| Formula | Space group | Case | Theory | Remark | Result |
|---|---|---|---|---|---|
| Hf5Se6Te4 | Cm, No. 8 | two-dimensional (2D) nanosheet, 1 layer | HSE12s | - | calculated direct band gap 0.513 eV |
| Hf2ZnC | P63/mmc, No. 194 | - | r²SCAN+SOC | doubtful: it includes the strain energy of another functional's geometry | ΔEf -0.64 eV/atom |
| Lu2VBiO8 | I-4, No. 82 | - | AM05 | doubtful: it includes the strain energy of another functional's geometry | ΔEf -2.43 eV/atom |
| Ge4C | P-1 | Bi substituting for Ge (site 1 of 4), 1 in 24 | hybrid DFT (HSE06) | - | near-Fermi-level density of states (DOS, window half-width ≈ 0.4 eV) 0.092 states/eV per atom |
| Fe2Pd8Al | C2/m | - | PBEsol+SOC | - | net magnetization 0.71 μB/atom |
| CoPSe | Pca21, No. 29 | (010) facet, 11.1 Å film | HISS | - | conduction band minimum below the vacuum level 4.08 eV |
| TaVCrC2 | R3m, No. 160 | (11-20) facet, 8.9 Å film | DFT (PBEsol) | - | surface energy γ 3.39 J/m2 |
| HfZr2Au2NiAl3 | Amm2 | - | DFT (PBEsol) | - | mean atomic volume 17.2 Å^3/atom |
| CsNa2CuS2 | I4/mmm, No. 139 | (100) facet, 4.9 Å film | DFT (r2SCAN) | - | ionization potential 3.33 eV |
| Au4Si | I-42m, No. 121 | (110) facet, 8.0 Å film | hybrid DFT (HSE06) | - | calculated band gap Eg 0.00 eV |
| reidite (ZrSiO4) | I41/a | H substituting for O, 1 in 16 | MACE-MPA-0 (machine-learned potential) | - | energy of substitution 3.97 eV |
| Au2SbF8 | C2/m, No. 12 | two-dimensional (2D) nanosheet, 1 layer | HSE06+D3(BJ) | - | calculated band gap Eg 0.00 eV |
| Heusler ZrNi2In | Fm-3m, No. 225 | Hf-on-Zr substitution, 1 in 8 | mBEEF | - | near-Fermi-level density of states (DOS, window half-width ≈ 0.4 eV) 0.696 states/eV per atom |
| RhAl8 | I4/mmm | (100) surface, 12.6 Å film | WC | - | work function φ 3.76 eV |
| Sc4PdPt17Bi2 | I4mm, No. 107 | - | DFT (r2SCAN) | - | unit-cell parameter a 5.672 Å; length of lattice vector c 24.41 Å |
| Mg4AuSn | R-3m, No. 166 | neutral interstitial O atom, 24-atom cell | hybrid DFT (HSE06) | - | near-Fermi-level density of states (DOS, window half-width ≈ 0.4 eV) 0.326 states/eV per atom |
| Ge5Si11 | Cm, No. 8 | neutral Si vacancy defect (site 3 of 11), 32-atom cell, Ge-rich | PET-MAD-S 1.6 (machine-learned potential) | doubtful: a label or description may not fit the structure that was computed | E_f 3.12 eV |
| LaZrPd2 | P4/mmm | - | hybrid DFT (HSE06) | - | calculated band gap Eg 0.00 eV |
| RuB | Immm, No. 71 | - | DFT (PBEsol) | - | near-Fermi-level density of states (DOS, window half-width ≈ 0.4 eV) 0.319 states/eV per atom |
| Y3Sc2 | R-3m | (11-20) surface, 5.1 Å film | DFT (LDA) | - | work function φ 3.13 eV |
| ε-FeSi-type NiSi | - | Mg-on-Si substitution, 1 in 16 | DFT (r2SCAN) | - | energy of substitution -0.91 eV |
| RhSbO4 | P21/c, No. 14 | - | DFT (r2SCAN) | - | mean atomic volume 11.2 Å^3/atom |
| Bi2SbTe | R-3m | (10-10) surface, 8.0 Å film | SOGGA | - | calculated band gap Eg 0.00 eV |
| Ba3Ga4Si2 | C2/m, No. 12 | (110) facet, 16.2 Å film | hybrid DFT (HSE06) | - | work function φ 3.05 eV |
| Hf2Zr3S7Se3 | Cm, No. 8 | two-dimensional (2D) nanosheet, 2 layers | rVV10 | - | conduction band minimum below the vacuum level 5.32 eV |
| SnGe4S2Se3 | R3m, No. 160 | (11-20) facet, 7.8 Å film | DFT (PBEsol) | - | average nearest-neighbor distance 2.518 Å; film thickness (nucleus to nucleus) 6.147 Å; separation of the closest pair of atoms 2.412 Å |
| Ag2Sn2SiGeSe8 | C2 | - | DFT (PBEsol) | - | ΔEf -0.21 eV/atom |
| PbMn2Cl6 | P-31m, No. 162 | (10-11) facet, 12.4 Å film | DFT (LDA) | - | conduction band minimum below the vacuum level 4.39 eV |
| MnPt3O6 | Cmmm, No. 65 | - | DFT (LDA) | not the ground state; doubtful: the moment doesn't fit the electron count, so bands are partly filled on this k-mesh | largest local spin magnetic moment μ_spin 4.396 μB |
| CdZn2SeTe2 | C222, No. 21 | neutral Se antisite on the Te site, 24-atom cell, from the pure elements | PET-OMat-S+D3(BJ) (machine-learned potential) | - | E_f -0.41 eV |
| CdHg3Se4 | Pmn21, No. 31 | P-on-Se substitution (site 1 of 3), 1 in 16 | DFT (r2SCAN) | doubtful | total spin moment per cell 0.234 μB; largest local spin magnetic moment μ_spin 0.035 μB |
| Nb4VC2N3 | P3m1, No. 156 | neutral C vacancy defect (next to 3 Nb and 3 V), 40-atom cell, from the pure elements | DFT (r2SCAN) | - | E_f 1.62 eV |